First-principles data

Crystal, Case, Method, Remark, Result
amorphous In-Ga-Zn-O (In:Ga:Zn = 2:1:2), "O atom (bonded to 3 In and 1 Zn; 3.97 Å from the defect) at interstitial H (charge -1; as a hydroxyl; nearest metals Ga at 2.4 Å, Zn at 2.4 Å, Zn at 2.6 Å, Zn at 2.7 Å and Zn at 2.9 Å)", LAK on r2SCAN geometries, "such values missed their lab check; a learned potential made the glass; metals trap two of the electrons, and in HSE06 such forms are almost never as stable as charge +1; includes a lasting rearrangement of the glass", ¹⁷O quadrupolar coupling constant C_Q -2.11 MHz
CH2N adsorbed on Al-terminated Al3Ti(110), -, rev-vdW-DF2, -, shortest adsorbate-to-substrate C–Ti bond distance 2.46 Å; shortest adsorbate-to-substrate N–Al bond distance 1.88 Å; shortest adsorbate-to-substrate N–Ti bond distance 2.24 Å; carbon–hydrogen bond length in the adsorbate 1.10 Å; carbon–nitrogen bond length in the adsorbate 1.39 Å